Simulation summary

| Crystal | Symmetry | Method | Result |
|---|---|---|---|
| C8H10Br2N6O2Zn | P-1 | HSE06 hybrid DFT | calculated smallest direct gap 4.52 eV; calculated band gap including spin-orbit coupling 4.49 eV |
| RbK2ScI6 | R3, rhombohedral | r2SCAN+rVV10 | calculated smallest direct gap 2.95 eV; calculated band gap including spin-orbit coupling 2.68 eV |
| Sr2BeUS5 | Cmc21 | HSE06 hybrid DFT | calculated smallest direct gap 1.89 eV |
| FrKHfO3 | Cmcm, orthorhombic | HSE06 hybrid DFT | calculated smallest direct gap 4.77 eV; calculated band gap including spin-orbit coupling 4.65 eV; calculated SOC-corrected minimum direct gap 4.74 eV |